Computed values

formula, space group, case, theory, remark, result
orthorhombic Cr2Co3Ir3, Fmmm, -, r2SCAN meta-GGA, doubtful, density of states within about 0.4 eV of the Fermi level 0.793 states/eV per atom; spin polarisation near the Fermi level -53.24 %; shear modulus (Hill average) 142.8 GPa; Young's modulus (Hill average) 355.2 GPa; largest spin moment on one atom 2.866 μB; Poisson's ratio (Hill average) 0.244
trigonal La3Bi2S, P-3m1, "(11-20) face, 6.7 Å film", r2SCAN+SOC, -, density of states within about 0.2 eV of the Fermi level 0.474 states/eV per atom
monoclinic MoWNi8, P2/m, -, r2SCAN meta-GGA, -, density of states within about 0.4 eV of the Fermi level 1.121 states/eV per atom; spin polarisation near the Fermi level -51.32 %; shear modulus (Hill average) 57.04 GPa; Young's modulus (Hill average) 157.1 GPa; largest spin moment on one atom 0.810 μB; energy of mixing from MoNi4 and WNi4 in the R-3m structure 0.394 meV/atom
shandite Co3Sn2Se2, R-3m, "neutral Co vacancy, 28-atom cell, from the pure elements", HSE06 hybrid DFT, doubtful: it includes the strain energy of another functional's geometry, defect formation energy 0.4 eV